Computed values

silver indium selenide (P-4m2, No. 115), on the lattice of AgGaSe2
functional: r2SCAN+D3(BJ)-ATM
calculated smallest direct gap: 0.418 eV
lab value: unstrained AgInSe2 (chalcopyrite, I-42d): band gap 1.2 eV (direct)

K3VO4 (I-42m)
functional: r2SCAN
static dielectric constant κ: 5.9

barium lead selenide (BaPb3Se4) (Cmmm, No. 65)
functional: LDA
remark: doubtful
m_h* (harmonic average over directions): 0.136 m0

GaAlN2 (R-3m), at 16 GPa
functional: LDA
average volume per atom: 8.2 Å^3/atom

L12 MnZn3
functional: HSE06
remark: not the ground state
lowest zone-centre optic mode frequency (negative when imaginary): 133.6 cm^-1

B3 zinc oxide
functional: PET-OMAD-S (machine-learned potential)
lattice thermal conductivity at room temperature, averaged over x, y and z: 50.83 W/(m K)
isotropic average of the lattice thermal conductivity tensor at room temperature in the absence of isotopic disorder: 56.35 W/(m K)
lab value: ZnO (wurtzite, P63mc): thermal conductivity 0.54 W/(cm K) (approximate value)

intermetallic Au6Zn2Cu (P-1, No. 2)
functional: r2SCAN
remark: doubtful: the cell and its end members may not have kept one structure
energy relative to the composition-weighted average of Au2Cu and Au2Zn in their C2/m forms: -8.486 meV/atom

AgGaSe2O8 (C2/m, No. 12), -2% biaxial strain in the (001) plane
functional: r2SCAN
static dielectric constant κ: 8.8

Cs2TeCl2Br4 (I4/mmm, No. 139)
functional: PBEsol
remark: without LO-TO splitting
ω_max(Γ): 249 cm^-1

radium lead selenide (RaPbSe2) (R-3m, No. 166)
functional: PBEsol
lowest zone-centre optic mode frequency (negative when imaginary): 40.41 cm^-1
direction-averaged optical dielectric constant: 8.823
long-wavelength refractive index n_∞ averaged over polarisation directions: 2.970

GaBrI2 (P-1, No. 2), at 8 GPa
functional: r2SCAN+D3(BJ)
remark: without LO-TO splitting
ω_max(Γ): 300 cm^-1

YFe2GeSi (I4mm, No. 107)
functional: r2SCAN+SOC
near-Fermi-level density of states (DOS, window half-width ≈ 0.2 eV): 0.526 states/eV per atom

intermetallic Mg3ZnNi2In3 (P-62m, No. 189)
functional: PBEsol
average volume per atom: 17.2 Å^3/atom

strontium bismuth oxide (Sr4Bi2O) (I4mm, No. 107)
functional: PBEsol
calculated band gap: 0.83 eV

ordered AlSe0.5S0.5 (R3m, No. 160)
functional: PBEsol
average volume per atom: 19.2 Å^3/atom

ordered Cd0.75Hg0.25S0.25Se0.5Te0.25 (Cm, No. 8)
functional: HSE06
average volume per atom: 29.6 Å^3/atom

IrAl6Si2 (P-62m)
functional: rVV10
enthalpy of formation: -0.22 eV per atom

FrNa2AsSe4 (I-42m), on the lattice of FrNa2AsS4
functional: PBEsol
remark: without LO-TO splitting
ω_max(Γ): 302 cm^-1

lead tin sulfide (Pb6SnS7) (R-3m, No. 166)
functional: PET-MAD-S 1.6 (machine-learned potential)
remark: without LO-TO splitting
ω_max(Γ): 243 cm^-1

MgB2C2 (Pnnm, No. 58), +3.6% shear strain between [010] and [001]
functional: r2SCAN+D3(BJ)-ATM
static dielectric constant κ: 11.9

intermetallic Ca2RuZn6 (P-3m1, No. 164)
functional: PBEsol
average volume per atom: 17.5 Å^3/atom

chalcopyrite ZnSnAs2 (I-42d), -0.5% biaxial strain in the (001) plane
functional: HSE06
lowest zone-centre optic mode frequency (negative when imaginary): 65.90 cm^-1

Zn4InGaO7 (P63/mmc), -2.4% biaxial strain in the (0001) plane
functional: r2SCAN+D3(BJ)
direction-averaged optical dielectric constant: 4.117
long-wavelength refractive index n_∞ averaged over polarisation directions: 2.029

hafnium zirconium tin carbide (HfZr2SnC4) (P3m1, No. 156)
functional: PBEsol
remark: doubtful
static dielectric constant κ: 21.6